With DFT (PBEsol), we obtain for a neutral Ta vacancy in Ta2NbWAl12 [Pmmm] (32-atom cell, from the pure elements) an energy of formation of 1.9 eV.
In experiments on undoped TeO2 (α, P41212), the optical gap is 3.75 eV. With HSE06 hybrid DFT, we obtain for a neutral Te vacancy in α-TeO2 [P41212] (24-atom cell) a calculated widest DOS gap near the Fermi level E_F of 2.167 eV and a calculated gap between the highest occupied and lowest unoccupied levels of 2.167 eV.
With r2SCAN meta-GGA, we obtain for a sheet of HfSSe [Cm] (2 layers) a direction-averaged hole mass m_h (harmonic mean) of 0.218 m₀.
With r2SCAN meta-GGA, we obtain for the (100) surface of Co3Pd [Imm2] (7.7 Å film) a workfunction of 4.4 eV.
Experiment gives ZnS (phase not stated) an ionisation energy of 7.5 eV. Calculations on the (10-10) surface of wurtzite ZnS [P63mc] (9.7 Å film) with DFT-LDA yield an ionization potential of 6.1 eV.
With DFT-LDA, we obtain for an As dopant on an O site (site 1 of 5) in VTiPb₂O₆ [#123] (x_As = 16.7%) an average DOS within approximately ±0.4 eV of the Fermi level of 0.219 states/eV per atom.
With MACE-MPA-0 (machine-learned potential), we obtain for GaInO₃ [#161] an isotropic shear modulus μ (Hill approximation) of 71.66 GPa, a polycrystalline Young's modulus (Hill) of 187.4 GPa, an elastic stiffness c11 of 295.1 GPa, an elastic stiffness c12 of 143.6 GPa, an elastic stiffness c13 of 95.30 GPa and an elastic stiffness c33 of 229.1 GPa.
Calculations on a Ge dopant on an Al site (next to 2 Ir and 6 Rh) in Al₃Rh₂Ir [#12] (sublattice concentration 1/12) with DFT-LDA yield an average DOS within approximately ±0.4 eV of the Fermi level of 0.359 states/eV per atom.